First-principles data

| crystal | system | theory | remark | thermochemical threshold E$_{th}$(0 K) [eV] |
|---|---|---|---|---|
| gas-phase dissociative ionization e⁻ + Hf(NMe2)4 → Hf(NMe2)3 + NMe2⁺ + 2 e⁻ | - | PBE0-D3(BJ)//ωB97X-D3(BJ) | not checked against measurements; a ground state's spin is unsure; the ion is taken intact, though it has a lower isomer | 12.64 |
| gas-phase dissociative electron attachment e⁻ + tBuSH → (CH3)2CSH + CH3⁻ | parent molecule: tert-butanethiol | B2GP-PLYP-D3(BJ)//ωB97X-D3(BJ) | not checked against measurements | 3.45 |
| gas-phase ion-pair formation e⁻ + Zr(iPr)Cl3 → Zr(iPr)Cl2⁺ + Cl⁻ + e⁻ | - | PBE0-D3(BJ)//ωB97X-D3(BJ) | not checked against measurements | 8.00 |
| the gas-phase dissociative ionization e⁻ + SnOF → SnO⁺ + F + 2 e⁻ | - | ωB97M-V//ωB97X-D3(BJ) | not checked against measurements | 12.56 |
| gas-phase dissociative ionization e⁻ + SnH2(NMe3) → SnH(NMe3) + H⁺ + 2 e⁻ | - | B2GP-PLYP-D3(BJ)//ωB97X-D3(BJ) | not checked against measurements | 16.26 |
| gas-phase dissociative electron attachment e⁻ + Zn(CH2tBu)Cl → ZnCl⁻ + CH2tBu | - | r²SCAN-D4//ωB97X-D3(BJ) | not checked against measurements | 0.86 |
| gas-phase dissociative ionization e⁻ + InCl(OMe) → In(OMe)⁺ + Cl + 2 e⁻ | - | B2GP-PLYP-D3(BJ)//ωB97X-D3(BJ) | not checked against measurements | 10.25 |
| EI fragmentation of gaseous Nb(SH) to Nb⁺ (Nb(SH) + e⁻ → Nb⁺ + SH + 2e⁻) | - | ωB97M-V//ωB97X-D3(BJ) | not checked against measurements; an atom's spin-orbit lowering may be too small | 10.10 |
| CF$_3$C(O)OC(O)CF$_2$⁻ + F dissociation channel of electron attachment to an isolated (CF$_3$CO)$_2$O molecule | parent molecule: trifluoroacetic anhydride | B2GP-PLYP-D3(BJ)//ωB97X-D3(BJ) | not checked against measurements | 2.18 |
| the gas-phase ion-pair formation e⁻ + IrH(PF3) → IrH⁺ + PF3⁻ + e⁻ | - | PBE0-D3(BJ)//ωB97X-D3(BJ) | not checked against measurements; includes a large, rough spin-orbit shift | 11.32 |
| AlCl₂⁻ formation through loss of neutral SiH₃O in DEA to gaseous AlCl₂(OSiH₃) | - | r²SCAN-D4//ωB97X-D3(BJ) | not checked against measurements | 3.33 |
| gas-phase dissociative electron attachment e⁻ + InMe(NMe3) → In(NMe3) + CH3⁻ | - | B2GP-PLYP-D3(BJ)//ωB97X-D3(BJ) | not checked against measurements | 2.28 |